Computed values

| formula | symmetry | theory | result |
|---|---|---|---|
| Ge2N10Sc2Ti5 | P-3m1, #164 | r²SCAN+rVV10, from the optical spectrum | plasma frequency ωp of the free electrons 3.38 eV |
| NS2Ti2 | P-3m1, #164 | r2SCAN meta-GGA | charge-current spin polarization Pj (majority spin positive) 0.00 %; minimum plasma frequency over all directions 1.13 eV; highest Drude plasma frequency along any direction 4.77 eV; resistivity–MFP product 17.5 10⁻¹⁶ Ω m²; ρλ figure of merit along the optimum axis 12.0 10⁻¹⁶ Ω m²; highest ρλ among the transport axes 204.0 10⁻¹⁶ Ω m² |
| SiF | P-3m1 | r²SCAN+rVV10 | density 2.16 g/cm^3; ΔE vs. competing phases 331 meV atom⁻¹; atomisation energy per atom 4.63 eV/atom |
| SbScSe | P4/nmm, #129 | r2SCAN meta-GGA | ΔHf -1.2 eV/atom |
| Lu3S4 | Cmmm, #65 | r2SCAN meta-GGA | net magnetic moment μ 0.0 μB per atom |
| Cu2GeHI3Si | P3m1, #156 | HSE06+D3 | ΔHf -0.1 eV/atom |
| LiAlO2 | I41/amd | HSE06 hybrid DFT | calculated E_gap 8.1 eV |
| As2GaGeIn | Imm2, #44 | r²SCAN+rVV10 | ΔHf -0.3 eV/atom |